DFT results

Sc3Zr6C8 (space group R-3) was studied in r²SCAN (remark: the magnetic order is undecided), where its net moment equals 0.05 μB/atom.

CsTa4Te8 (space group P-6m2) was studied in r2SCAN+rVV10, where its net moment equals 0.00 μB/atom.

Fe3CoSi4 (space group R3) was studied in r²SCAN, where its energy of formation equals -0.34 eV/atom.

Within r²SCAN, Pd12Cu3Sb4 (space group P63/m) is found to have an energy of formation of -0.31 eV/atom.

Within r²SCAN, the (8-3-52) face of ScTi6Ru7 (space group R-3) is found to have a surface energy of 2.87 J/m2.

The v_O^{0} defect in Ba7Ta8O24 (space group P-3m1) was studied in r²SCAN, where its change of the net moment by a vacancy equals 0.00 μB.

ilmenite-type ZnMnO3 (element: O) was studied in r2SCAN+U, where its energy of a vacancy of O in a face equals 3.34 eV.

Zn4In8Se15S (space group R3m) was studied in DD-r2SCANH with spin-orbit coupling, where its calculated band gap equals 1.35 eV.

ScCoSi (space group P-62m) was studied in r²SCAN, where its volume equals 14.8 Å³/atom.

Within r2SCAN+rVV10, the (321) face of Cs3LaF6 (space group Ia-3) (remark: perhaps lowered by a distortion) is found to have a surface energy of 0.35 J/m2.

Within GGA-PBEsol, KLiAu (space group P4/nmm) is found to have an energy of formation of -0.22 eV/atom.

Within r²SCAN, Ba3SiO4(O2) (space group C2/c) is found to have an energy of formation of -2.84 eV/atom.